Task: estimate the PBEsol on r2SCAN geometries result for one impact of a neutral 15 eV Ar atom on fluorine-terminated silicon (100) in the 2×1 reconstruction (one F at each end of every dimer) (incident along the normal, aimed at a point 0.1 Å from the highest Si atom, on a line that passes 0.59 Å from F 1.5 Å above the top and 0.10 Å from Si at the top, slab at 0 K) (remark: not checked against measurements; one trajectory, not a mean).
Answer: E_final − E_initial (relaxed slab + outgoing species at rest vs. untouched slab + free projectile) 2.55 eV

Task: estimate the r2SCAN+rVV10 on r2SCAN geometries result for one impact of a neutral 25 eV Ar atom on bare m-HfO2(-111) surface (incident along the normal, on a line that passes 0.80 Å from O 1.2 Å below the top and 1.59 Å from Hf 1.2 Å below the top, slab at 0 K) (remark: not checked against measurements; one trajectory, not a mean).
Answer: E_final − E_initial (relaxed slab + outgoing species at rest vs. untouched slab + free projectile) 0.96 eV

Task: estimate the RPBE on r2SCAN geometries result for one impact of a neutral 25 eV He atom on clean (100) surface of tungsten (incident along the normal, on a line that passes 0.81 Å from W at the top and 1.67 Å from W 1.5 Å below the top, slab at 0 K) (remark: not checked against measurements; one trajectory, not a mean; too near zero to tell its sign).
Answer: E_final − E_initial (relaxed slab + outgoing species at rest vs. untouched slab + free projectile) 0.01 eV

Q: What does r2SCAN give for one impact of a neutral 50 eV Ar atom on single-layer MoS2 nanosheet (incident along the normal, aimed at a point 0.1 Å from the highest atom, which is S, on a line that passes 0.10 Å from S at the top and 1.73 Å from Mo 1.6 Å below the top, slab at 0 K) (remark: not checked against measurements; one trajectory, not a mean)?
A: The E_final − E_initial (relaxed slab + outgoing species at rest vs. untouched slab + free projectile) is 5.81 eV.

Q: What does RPBE on r2SCAN geometries give for one impact of a neutral 25 eV Ar atom on chlorine-terminated Si0.5Ge0.5 (100) in the 2×1 reconstruction with singly capped dimer atoms (incident along the normal, on a line that passes 0.53 Å from Cl 2.0 Å above the top and 1.22 Å from Ge at the top, slab at 0 K) (remark: not checked against measurements; one trajectory, not a mean)?
A: The E_final − E_initial (relaxed slab + outgoing species at rest vs. untouched slab + free projectile) is 4.30 eV.

Task: estimate the r2SCAN result for one impact of a neutral 25 eV Ar atom on restructured amorphous Si3N4 with fluorine and NH (incident along the normal, aimed at a point 0.1 Å from the highest Si atom, on a line that passes 0.69 Å from F 0.6 Å above the top and 0.10 Å from Si 0.8 Å below the top, slab at 0 K) (remark: not checked against measurements; one trajectory, not a mean; a learned potential made the glass).
Answer: E_final − E_initial (relaxed slab + outgoing species at rest vs. untouched slab + free projectile) 3.65 eV

Task: estimate the r2SCAN result for one impact of a neutral 5 eV Cl atom on bare Cu(111) (incident along the normal, aimed at a point 0.1 Å from the highest Cu atom, on a line that passes 0.10 Å from Cu at the top and 1.36 Å from Cu 2.1 Å below the top, slab at 0 K) (remark: not checked against measurements; one trajectory, not a mean).
Answer: lasting energy change (of the relaxed slab holding the Cl and whatever left it, at rest, over the untouched slab and the free projectile) -3.52 eV

Q: What does RPBE on r2SCAN geometries give for one impact of a neutral 35 eV Ar atom on rearranged form of amorphous SiO2 with F (incident along the normal, on a line that passes 0.56 Å from F 1.4 Å below the top and 0.92 Å from Si 2.3 Å below the top, slab at 0 K) (remark: not checked against measurements; one trajectory, not a mean; a learned potential made the glass)?
A: The E_final − E_initial (relaxed slab + outgoing species at rest vs. untouched slab + free projectile) is 9.68 eV.